the gas-phase dissociative ionization e⁻ + PtF(acac) → Pt(acac)⁺ + F + 2 e⁻, acac: acetylacetonato / ωB97M-V//ωB97X-D3(BJ) (remark: not checked against measurements) / thermochemical threshold at 0 K 11.47 eV
gas-phase reaction e⁻ + MoO$_2$Cl$_2$·THF → [MoO$_2$Cl·THF]⁺ + Cl + 2 e⁻, thf: tetrahydrofuran / B2GP-PLYP-D3(BJ)//ωB97X-D3(BJ) (remark: not checked against measurements) / thermochemical threshold at 0 K 10.29 eV
the gas-phase dissociative electron attachment e⁻ + TaO(OH)(OtBu)2 → TaO(OH)(OtBu) + OtBu⁻ / B2GP-PLYP-D3(BJ)//ωB97X-D3(BJ) (remark: not checked against measurements) / thermochemical threshold at 0 K 3.51 eV
gas-phase dissociative electron attachment e⁻ + Co(vtms)(CO)2(NO) → Co(vtms)(CO)2⁻ + NO, vtms: vinyltrimethylsilane / r2SCAN-D4//ωB97X-D3(BJ) (remark: not checked against measurements; the double hybrid and the other functionals disagree) / thermochemical threshold at 0 K 0.11 eV
the gas-phase dissociative ionization e⁻ + BMe2(StBu) → BMe2 + StBu⁺ (rearranged) + 2 e⁻ / CCSD(T)//ωB97X-D3(BJ) (remark: not checked against measurements) / thermochemical threshold at 0 K 10.99 eV
gas-phase dissociative ionization e⁻ + HiPr-fmd → (CH3)2CHNCHNH + iPr⁺ + 2 e⁻, parent molecule: N,N'-diisopropylformamidine / CCSD(T)//ωB97X-D3(BJ) / thermochemical threshold at 0 K 10.88 eV
the gas-phase dissociative electron attachment e⁻ + Cu(nacnac)(NH3) → Cu(NH3)⁻ (as loosely held pieces) + nacnac, nacnac: N,N'-dimethyl-2,4-pentanediiminato / B2GP-PLYP-D3(BJ)//ωB97X-D3(BJ) (remark: not checked against measurements; spin-contaminated) / thermochemical threshold at 0 K 3.28 eV
gas-phase dissociative ionization e⁻ + AlCl(NMe2)2 → AlCl(NMe2)⁺ + NMe2 + 2 e⁻ / CCSD(T)//ωB97X-D3(BJ) (remark: not checked against measurements) / thermochemical threshold at 0 K 11.06 eV
production of NSi$_2$H$_6$⁻ plus TiCl$_3$ by dissociative attachment of a free electron to vapor-phase TiCl$_3$(NSi$_2$H$_6$) / CCSD(T)//ωB97X-D3(BJ) (remark: not checked against measurements; some of this molecule's thresholds have a large triples correction) / thermochemical threshold at 0 K 1.03 eV
gas-phase dissociative ionization e⁻ + SeCl(NEt2) → Se(NEt2)⁺ + Cl + 2 e⁻ / CCSD(T)//ωB97X-D3(BJ) (remark: not checked against measurements) / thermochemical threshold at 0 K 9.92 eV
the gas-phase dissociative ionization e⁻ + VO(OEt)3 → V(OEt)3 + O⁺ + 2 e⁻ / ωB97M-V//ωB97X-D3(BJ) (remark: not checked against measurements) / thermochemical threshold at 0 K 19.60 eV
gas-phase dissociative ionization e⁻ + YH(NMe2)2 → Y(NMe2)2⁺ + H + 2 e⁻ / CCSD(T)//ωB97X-D3(BJ) (remark: not checked against measurements) / thermochemical threshold at 0 K 8.27 eV
the gas-phase dissociative ionization e⁻ + As(NEt2)2(OH) → As(NEt2)2⁺ + OH + 2 e⁻ / B2GP-PLYP-D3(BJ)//ωB97X-D3(BJ) (remark: not checked against measurements) / thermochemical threshold at 0 K 9.11 eV
gas-phase dissociative electron attachment e⁻ + Si(OH)(OMe)3 → Si(OMe)3⁻ + OH / CCSD(T)//ωB97X-D3(BJ) (remark: not checked against measurements) / thermochemical threshold at 0 K 4.51 eV
gas-phase ion-pair formation e⁻ + TaCl3(NMe2) → TaCl2(NMe2)⁺ + Cl⁻ + e⁻ / CCSD(T)//ωB97X-D3(BJ) (remark: not checked against measurements) / thermochemical threshold at 0 K 7.47 eV
the gas-phase dissociative electron attachment e⁻ + Ge(hmds)2 → Ge(hmds)⁻ + hmds, hmds: bis(trimethylsilyl)amido / PBE0-D3(BJ)//ωB97X-D3(BJ) (remark: not checked against measurements) / thermochemical threshold at 0 K 2.61 eV
gas-phase dissociative ionization e⁻ + Sc(OH)(OEt)2 → Sc(OEt)2 + OH⁺ + 2 e⁻ / B2GP-PLYP-D3(BJ)//ωB97X-D3(BJ) (remark: not checked against measurements) / thermochemical threshold at 0 K 18.34 eV
gas-phase dissociative electron attachment e⁻ + SnMe2(NMe2) → SnMe(NMe2)⁻ + CH3 / CCSD(T)//ωB97X-D3(BJ) (remark: not checked against measurements) / thermochemical threshold at 0 K 0.72 eV
gas-phase dissociative ionization e⁻ + CoCp(vtms) → Co(vtms) + Cp⁺ + 2 e⁻, vtms: vinyltrimethylsilane / PBE0-D3(BJ)//ωB97X-D3(BJ) (remark: not checked against measurements; a ground state's spin is unsure) / thermochemical threshold at 0 K 12.25 eV
the gas-phase dissociative ionization e⁻ + Nb(O)HEt2 → Nb(O)HEt + C2H5⁺ + 2 e⁻ / B2GP-PLYP-D3(BJ)//ωB97X-D3(BJ) (remark: not checked against measurements) / thermochemical threshold at 0 K 10.95 eV
gas-phase ion-pair formation e⁻ + CoCp(CO)(CNMe) → Co(CO)(CNMe)⁺ + Cp⁻ + e⁻, CNMe: methyl isocyanide / ωB97M-V//ωB97X-D3(BJ) (remark: not checked against measurements) / thermochemical threshold at 0 K 6.99 eV
dissociative electron ionisation of an isolated MgH(NiPr$_2$) molecule giving neutral Mg(NiPr$_2$), H⁺ and 2 outgoing electrons / PBE0-D3(BJ)//ωB97X-D3(BJ) (remark: not checked against measurements) / thermochemical threshold at 0 K 16.48 eV
gas-phase ion-pair formation e⁻ + SbH2(NHtBu) → SbH2⁻ + NHtBu⁺ (rearranged) + e⁻ / ωB97M-V//ωB97X-D3(BJ) (remark: not checked against measurements) / thermochemical threshold at 0 K 5.91 eV
gas-phase dissociative ionization e⁻ + Mg(NHMe)(NEtMe) → Mg(NHMe)⁺ + NEtMe + 2 e⁻ / r2SCAN-D4//ωB97X-D3(BJ) (remark: not checked against measurements) / thermochemical threshold at 0 K 9.78 eV
production of SH⁻ plus WF$_5$ by dissociative attachment of a free electron to vapor-phase WF$_5$(SH) / CCSD(T)//ωB97X-D3(BJ) (remark: not checked against measurements; some of this molecule's thresholds have a large triples correction) / thermochemical threshold at 0 K 0.08 eV
gas-phase dissociative electron attachment e⁻ + Zr(tBu)(OMe)3 → Zr(OMe)3⁻ + tBu / ωB97M-V//ωB97X-D3(BJ) (remark: not checked against measurements) / thermochemical threshold at 0 K 2.35 eV
ion-pair production in the gas phase (e + CF$_3$CHFCF$_3$ → CF$_3$CHFCF$_2$⁺ + F⁻ + e), parent molecule: 1,1,1,2,3,3,3-heptafluoropropane / CCSD(T)//ωB97X-D3(BJ) (remark: not checked against measurements) / thermochemical threshold at 0 K 10.71 eV
gas-phase ion-pair formation e⁻ + CoF(iPr-amd) → Co(iPr-amd)⁺ + F⁻ + e⁻, iPr-amd: N,N'-diisopropylacetamidinato / ωB97M-V//ωB97X-D3(BJ) (remark: not checked against measurements) / thermochemical threshold at 0 K 8.14 eV
the gas-phase dissociative electron attachment e⁻ + NbF5(SMe2) → NbF5⁻ + Me2S / r2SCAN-D4//ωB97X-D3(BJ) (remark: not checked against measurements) / thermochemical threshold at 0 K -0.63 eV
gas-phase dissociative ionization e⁻ + Mo(vtms)(CO)4 → Mo(vtms)(CO)3 + CO⁺ + 2 e⁻, vtms: vinyltrimethylsilane / B2GP-PLYP-D3(BJ)//ωB97X-D3(BJ) (remark: not checked against measurements; a structure keeps a stray imaginary mode) / thermochemical threshold at 0 K 15.37 eV
gas-phase dissociative ionization e⁻ + Mg(NH2)(NHtBu) → Mg(NH2) + NHtBu⁺ (rearranged) + 2 e⁻ / CCSD(T)//ωB97X-D3(BJ) (remark: not checked against measurements) / thermochemical threshold at 0 K 8.46 eV
MoCl$_5$⁻ formation by dissociative electron attachment to gas-phase MoCl$_5$(hmds), with neutral hmds as co-fragment, hmds: bis(trimethylsilyl)amido / ωB97M-V//ωB97X-D3(BJ) (remark: not checked against measurements; far from the other functionals; the double hybrid and the other functionals disagree) / thermochemical threshold at 0 K -3.06 eV